Computed values

We ran PBE0-D3(BJ) on the gas-phase reaction Ni(acac)2 + NH3 → Ni(NH2)(acac) + Hacac (acac: acetylacetonato) (remark: not checked against measurements; a ground state's spin is unsure) and found that its reaction enthalpy at 298 K is 116.0 kJ/mol and its reaction entropy at 298 K and 1 bar is 84 J/(mol K).

When the ScCl2 + SiCl4 abstraction channel of the gas-phase ScCl3 + SiCl3 reaction is calculated with PW6B95-D3(BJ)//ωB97X-D3(BJ) (remark: the same calculation in ωB97M-V missed its lab check on transition metals' reaction enthalpies), the reaction enthalpy at 298 K is 46.2 kJ/mol.

When gas-phase silyl group transfer between RhH(CO)4 and Si2H6 producing Rh(SiH3)(CO)4 and SiH4 is calculated with ωB97M-V//ωB97X-D3(BJ) (remark: not checked against measurements), the reaction enthalpy at 298 K is -45.2 kJ/mol, the Gibbs energy of reaction at 100 °C and 1 bar is -37.6 kJ/mol, the Gibbs energy of reaction at 200 °C and 1 bar is -34.9 kJ/mol, the Gibbs energy of reaction at 300 °C and 1 bar is -32.1 kJ/mol and the Gibbs energy of reaction at 400 °C and 1 bar is -29.0 kJ/mol.

When the gas-phase reaction MoOF → MoF + O is calculated with ωB97M(2)//PBE0-D3(BJ) (remark: not checked against measurements), the reaction enthalpy at 298 K is 656.9 kJ/mol.